Computed values

PBEsol run on bixbyite In2O3 (space group Ia-3), interstitial Au, in the lowest form on its migration path (remark: not checked against measurements) finished: relaxation volume (charge +3, Fermi level at the valence band top) = 21.1 Å³, relaxation volume (charge +3, Fermi level at the conduction band bottom) = 37.0 Å³
r2SCAN+rVV10 run on 4-layer stack of GaSe in AbbA BccB AbbA BccB stacking, sites labeled bottom to top, uppercase for anions and lowercase for cations finished: lattice constant (fixed at the lone layer's) = 3.751 Å
r2SCAN with HSE06 band edges run on aluminium nitride, Ru interstitial, atoms exchanged with reservoirs of the pure elements (remark: a lower state may be missing; an unsure finite-size correction; not checked against measurements) finished: formation energy with Fermi level in mid gap = 7.87 eV, most stable charge with Fermi level in mid gap = 2 e
ωB97X-D3(BJ) run on transition state of the gas-phase protolysis Ni(CH2CHCH2)Cp + HCl → NiCpCl + CH3CHCH2, S = 1 pathway finished: magnitude of the imaginary frequency = 70 cm-1, total Hirshfeld charge on the first reactant's atoms = 0.04 e, net spin population on the first reactant's atoms = 1.98
r2SCAN+rVV10 run on bare monoclinic HfO2(001), O atom (bonded to C, and to Hf of the surface) of intact adsorbed acetic acid, coverage 0.95 per nm² (remark: the surface is metastable, as it has a lower form; at best metastable, as a reacted form is lower; a bond of the surface opens) finished: bond length O-C = 1.35 Å, bond length O-Hf (to the surface) = 1.98 Å, height above the adsorbate-free surface's top heavy atom = 0.5 Å
harmonic transition-state theory on RPBE//rev-vdW-DF2 run on Cu(111): N2* → 2 N* finished: log10 of the forward rate constant in s⁻¹ (200 °C) = -38.3, log10 of the forward rate constant in s⁻¹ (300 °C) = -30.1, log10 of the forward rate constant in s⁻¹ (400 °C) = -24.2, log10 of the backward rate constant in s⁻¹ (300 °C, per site at unit coverages) = 3.6, log10 of the reaction probability per collision from the gas (300 °C) = -43.7
HSE06 on r2SCAN geometries run on amorphous In-Ga-Zn-O (In:Ga:Zn = 10:1:1), O atom (bonded to 4 In at 2.09 to 2.27 Å), pristine structure from quench run 4 (remark: such values missed their lab check; a learned potential made the glass) finished: quadrupole coupling C_Q of ¹⁷O = -1.80 MHz
r2SCAN+rVV10 run on Ru_6 cluster on monolayer WS2, most stable horizontal arrangement (remark: the flat form isn't level) finished: shortest Ru-Ru distance within the cluster = 2.46 Å, shortest distance to a surface S atom = 2.16 Å, net Bader charge on the cluster = 1.05 e, net Hirshfeld spin moment on the cluster = 1.6 μB, adhesion energy against the free cluster frozen in this shape (positive if bound) = 6.50 eV